When Hf2ZrCrN4 (space group Pmmm) is calculated with HISS, the density of states within about 0.4 eV of the Fermi level is 0.214 states/eV per atom, the spin polarisation near the Fermi level is 1.69 % and the largest spin moment on one atom is 3.010 μB.

We ran DFT (PBEsol) on the (100) CoPdSi surface (space group P4/nmm) (slab thickness = 10.5 Å) and found that its surface energy is 2.24 J/m2.

When the (100) Co<sub>2</sub>Ge surface (space group Pnma) (slab thickness = 9.9 Å) is calculated with HSE06 hybrid DFT, the calculated band gap is 0.00 eV. As measured, bulk Co2Ge (hexagonal, P63/mmc) has a band gap of 0 eV (metallic, no gap).

We ran DFT (PBEsol) on Mn3Co2 (space group C2/c) and found that its bulk modulus is 309 GPa.

We ran PET-MAD-S 1.6 (machine-learned potential) on K2AlF6 (space group P-3m1) (remark: without LO-TO splitting) and found that its highest zone-center phonon is 577 cm-1.

We ran PBEsol+SOC on the point defect V<sub>S</sub> (q = 0) (site 1 of 8) in Ti<sub>2</sub>SnPtS<sub>8</sub> (space group P3m1) (calculated in a cell of 36 atoms) (remark: doubtful: the moment doesn't fit the electron count, so bands are partly filled on this k-mesh) and found that its net spin moment of the cell is 1.866 μB, its largest spin moment on one atom is 0.482 μB and its largest orbital moment on one atom, in size is 0.006 μB.

When the (110) NbCoNiAl surface (space group F-43m) (slab thickness = 6.3 Å) is calculated with HSE06 hybrid DFT, the calculated band gap is 0.00 eV.

When the point defect Ga<sub>Zn</sub> (site 2 of 2) in MgZn<sub>7</sub>O<sub>8</sub> (space group I-4m2) (substitution level 1/14) is calculated with DFT (PBEsol), the reflectance at 589 nm is 6.919 %, the refractive index at 589 nm is 1.713, the extinction coefficient at 589 nm is 0.032, the refractive index at 193 nm is 2.041 and the extinction coefficient at 193 nm is 0.580.

We ran DFT (PBEsol) on the point defect Nb<sub>Zr</sub> in Cs<sub>2</sub>ZrSe<sub>3</sub> (space group Cmcm) (substitution level 1/4) (remark: doubtful) and found that its calculated widest gap near the Fermi level is 0.737 eV.

We ran r2SCAN meta-GGA on the point defect V<sub>C</sub> (q = 0) (site 1 of 2) in MoCrC<sub>2</sub> (space group P-3m1) (calculated in a cell of 32 atoms) and found that its density of states within about 0.4 eV of the Fermi level is 0.510 states/eV per atom.

When the point defect Zn<sub>As</sub> (site 1 of 4) in anorpiment (As<sub>2</sub>S<sub>3</sub>) (space group P-1) (substitution level 1/16) is calculated with HSE06+D3(BJ) (remark: doubtful: it includes the strain energy of another functional's geometry), the substitution energy is 0.77 eV.

When the point defect Ru<sub>Rh</sub> (11-fold site) in SrRh<sub>6</sub>Sb<sub>3</sub>As (space group P-6m2) (substitution level 1/18) is calculated with r2SCAN meta-GGA, the substitution energy is 0.58 eV.

We ran HSE12 on Hf3PdNi2Al3 (space group P-62m) and found that its calculated band gap is 0.00 eV.

We ran r2SCAN+D3(BJ) on the point defect As<sub>N</sub> in ZnAlNO (space group Pca2<sub>1</sub>) (substitution level 1/8) and found that its calculated widest gap near the Fermi level is 1.894 eV and its calculated gap between filled and empty levels is 1.894 eV.

When HfZnAl2 (space group P4/mmm) is calculated with r2SCAN meta-GGA, the density of states within about 0.4 eV of the Fermi level is 0.237 states/eV per atom.

When the (110) surface of Fe3CoPt4 (space group P4/mmm) (9.5 Å film) is calculated with HISS, the calculated band gap is 0.00 eV.

We ran DFT (PBEsol) on the (101) Ta<sub>4</sub>PtNi surface (space group P4/mcc) (slab thickness = 7.8 Å) and found that its calculated band gap is 0.00 eV.

When the point defect Al<sub>Si</sub> (next to 1 Ge, 4 Si and 5 W) in WGeSi (space group P4mm) (substitution level 1/16) is calculated with SOGGA11, the density of states within about 0.4 eV of the Fermi level is 0.201 states/eV per atom.

We ran r2SCAN meta-GGA on the (110) CsCl-type VRu surface (slab thickness = 16.8 Å) and found that its surface energy is 2.45 J/m2.

We ran DFT (PBEsol) on Au<sub>7</sub>Ag<sub>2</sub> (space group P-31m) and found that its density of states within about 0.4 eV of the Fermi level is 0.270 states/eV per atom.

When the (110) surface of Ta3MoSi2 (space group Fmm2) (8.7 Å film) is calculated with HSE12s+SOC, the calculated band gap is 0.00 eV.

When the point defect Cr<sub>Nb</sub> (5-fold site) in γ-Nb<sub>4</sub>N<sub>3</sub> (space group I4/mmm) (substitution level 1/20) is calculated with HSE06 hybrid DFT, the substitution energy is 1.26 eV.

We ran MACE-MPA-0 (machine-learned potential) on Ti2PdN (space group R-3m) and found that its lowest optical phonon at the zone centre (negative if imaginary) is 67.83 cm⁻¹.

We ran DFT (PBEsol) on the (100) SrCuGaN surface (space group P4/nmm) (slab thickness = 11.2 Å) and found that its work function is 2.81 eV.